CuGe2O5 [P2/m]
functional: r²SCAN
computed smallest direct gap: 0.83 eV

SrSc2TiS6 [C2/m]
functional: r2SCAN+rVV10
volume per atom: 23.8 A^3/atom

CuMgGe3N5 [P21/c, No. 14]
functional: r²SCAN
computed energy gap: 1.30 eV

ScFeSi [Pnma, No. 62]
functional: r²SCAN
shear modulus: 70 GPa
Young's modulus E: 174 GPa

Ni2CuSi2 [P21/m, No. 11]
functional: r²SCAN
heat of formation: -0.31 eV atom⁻¹

MnRuSb2 [Pnnm]
functional: r2SCAN+rVV10
maximum local magnetic moment: 3.65 μB
saturation magnetisation μ_0M_s: 0.54 T
spin polarization ratio at the Fermi energy (absolute value): 7 %
energy of the lowest non-ferromagnetic order relative to the ferromagnetic state: 6.6 meV per magnetic atom

Hf5Ti2B2 [Cmmm, No. 65]
functional: r²SCAN
heat of formation: -0.32 eV atom⁻¹

Zn2Ni2O5 [P-1, No. 2]
functional: r2SCAN+U
remark: the magnetic order is undecided
maximum local magnetic moment: 1.09 μB
saturation magnetisation μ_0M_s: 0.26 T
spin polarization ratio at the Fermi energy (absolute value): 100 %
energy of the lowest non-ferromagnetic order relative to the ferromagnetic state: 0.0 meV per magnetic atom

Mg6Ti8N7 [P-3m1]
functional: r²SCAN
computed energy gap: 0.00 eV

Ba3Zn3Bi4 [Pnna]
functional: r²SCAN
volume per atom: 34.5 A^3/atom

TiSi2N4 [Pnma, No. 62]
functional: r2SCAN+rVV10
heat of formation: -1.39 eV atom⁻¹

VNiB [Pnma, No. 62]
functional: r²SCAN
heat of formation: -0.58 eV atom⁻¹

Ta6AlBi [F4132, No. 210], (311) facet
functional: r²SCAN
surface energy: 1.95 J/m2

Zn2TiTe4 [P3, No. 143]
functional: r2SCAN+rVV10
heat of formation: -0.59 eV atom⁻¹

BaPF [P21/m, No. 11]
functional: HSE
computed smallest direct gap: 0.73 eV
bandgap calculated with spin–orbit coupling (SOC): 0.73 eV

BaCaPd2O5 [P4/nbm]
functional: r²SCAN
density: 6.41 g cm⁻³
formation energy ΔEcp relative to the most competing phases: 125 meV per atom
energy of cohesion: 4.62 eV atom⁻¹
D(EF): 0.06 per eV per atom

VCo3Pd2 [C2/m, No. 12], (001) facet
functional: GGA-PBEsol
electron work function: 4.96 eV

NiIn2GeO6 [R3, No. 146]
functional: r2SCAN+U
remark: the magnetic order is undecided
net magnetization: 0.20 μB per atom

ScMnInBi3 [P4/mbm, No. 127]
functional: r2SCAN+rVV10
net magnetization: 0.00 μB per atom

Mn3VO4 [Cmmm, No. 65]
functional: r2SCAN+U
net magnetization: 0.00 μB per atom

CaZnSnN2 [P21/c, No. 14]
functional: r²SCAN
density: 5.70 g cm⁻³
formation energy ΔEcp relative to the most competing phases: -51 meV per atom
energy of cohesion: 3.84 eV atom⁻¹

MnBr2 [R-3]
functional: r2SCAN+U+rVV10
bulk elastic modulus: 21 GPa
measured: MnBr2 (P-3m1): bulk modulus 18.7 GPa

Hf2TiNbGa2 [P42/mmc, No. 131]
functional: r²SCAN
shear modulus: 63 GPa
Young's modulus E: 164 GPa

cobalt pyroarsenate [P-31m, No. 162]
functional: r2SCAN+U
energy of the lowest non-ferromagnetic order relative to the ferromagnetic state: -5 meV per magnetic atom

Cr2Ru2O11 [P-1]
functional: r2SCAN+U+rVV10
net magnetization: 0.00 μB per atom

MnCrO2 [I-42d, No. 122]
functional: r2SCAN+U
maximum local magnetic moment: 4.04 μB
saturation magnetisation μ_0M_s: 0.00 T
energy of the lowest non-ferromagnetic order relative to the ferromagnetic state: -121 meV per magnetic atom

La2FeS4 [P2/c, No. 13]
functional: r2SCAN+rVV10
volume per atom: 24.5 A^3/atom

Co2RhSi [Pnma, No. 62]
functional: r²SCAN
heat of formation: -0.35 eV atom⁻¹

Ti4MoNi3 [Cmcm, No. 63]
functional: r²SCAN
remark: the magnetic order is undecided
net magnetization: 0.06 μB per atom

Zr4TaNbN6 [P-62m]
functional: r²SCAN
volume per atom: 12.7 A^3/atom

Ti2WCo9 [P-3m1, No. 164], (0001) facet
functional: r²SCAN
surface energy: 2.43 J/m2

Y2Cu3As4 [P4mm, No. 99]
functional: r2SCAN+rVV10
density: 6.93 g cm⁻³
formation energy ΔEcp relative to the most competing phases: 102 meV per atom
energy of cohesion: 4.45 eV atom⁻¹
D(EF): 0.11 per eV per atom